With PBEsol ΔSCF on r2SCAN geometries, we obtain for a germanium–lithium defect pair (Ge_Si–Liᵢ) in α-quartz O₂Si (No. 154) (charge +1, atom: Li with 4 O at 1.93 to 1.98 Å and 2 Si at 2.56 to 2.59 Å, part of the defect) (remark: such values missed their lab check, which had only other elements) a Li 1s core-level binding energy shift relative to interstitial Li in charge state +1 of -0.13 eV.
Calculations on a carbon–lithium defect pair (C_O–Liᵢ) in beta-Ga₂O₃ (No. 12) (charge -1, on the O site with 4 Ga at 1.87 to 2.07 Å, atom: Li with 3 O at 1.80 to 1.89 Å, 1 C at 2.21 Å and 2 Ga at 2.25 to 2.30 Å, part of the defect) with PBEsol ΔSCF on r2SCAN geometries (remark: such values missed their lab check, which had only other elements) yield a ΔEB(Li 1s) relative to Li_Ga (q = -2) of 0.73 eV.
With r2SCAN ΔSCF, we obtain for a tin–lithium defect pair (Sn_Hf–Liᵢ) in monoclinic HfO₂ (charge +1, atom: Li with 5 O at 1.83 to 2.22 Å, 1 Sn at 2.41 Å and 1 Hf at 2.62 Å, part of the defect) (remark: such values missed their lab check, which had only other elements) a ΔEB(Li 1s) relative to Li_Hf (q = -3) of 1.20 eV, a Li 1s BE shift due to initial-state effects, relative to the Li-on-Hf defect at q = -3 of 1.86 eV and a Li 1s XPS shift due to final-state effects (referenced to lithium substituting for hafnium in the -3 charge state) of -0.66 eV.